Compound & Symmetry & Functional & Result & experiment \\
\hline
SrFeSn2O6 & No. 193 & r2SCAN+U & volume 15 Å³ per atom & - \\
TlCuSe & No. 62 & HSE06 & calculated least direct gap 0.98 eV & - \\
Yb2Pt & Pa-3 & PBE & volume 28 Å³ per atom & - \\
CaAlAcO4 & No. 107 & r2SCAN & formation energy -3.4 eV per atom & - \\
V2Zn4O & No. 166 & r2SCAN & density 7.07 g/cm³; energy above competing phases 79 meV/atom; cohesive energy 3.22 eV/atom; states at Fermi level 0.19 per eV per atom & - \\
Lu3HgN & No. 221 & PBE & volume 20 Å³ per atom & - \\
Mg2In2O5 & No. 63 & r2SCAN & density 6.00 g/cm³; energy above competing phases 82 meV/atom; cohesive energy 4.76 eV/atom & - \\
V2B3 & No. 63 & r2SCAN & bulk modulus 294 GPa & - \\
AgAuF9 & Cm & PBE & largest atomic moment 0.22 μB; magnetisation 0.06 T; size of the spin polarisation at Fermi level 95 %; lead of parallel spins over the best other order 3 meV per magnetic atom & - \\
ThRhSn & Pnma & r2SCAN & magnetic moment 0.0 μB per atom & - \\
rhombohedral iron(III) fluoride & No. 167 & r2SCAN & density 3.65 g/cm³; energy above competing phases -258 meV/atom; cohesive energy 4.45 eV/atom & density = 3.52 g/cm³ (293 K), cohesive energy = 4.25 eV per atom (heats of formation) \\
NaMoO3 & P-1 & r2SCAN+U & spin polarisation of a current along its best direction 0.0 %; largest altermagnetic splitting 0.00 eV; mean altermagnetic splitting 0.000 eV & - \\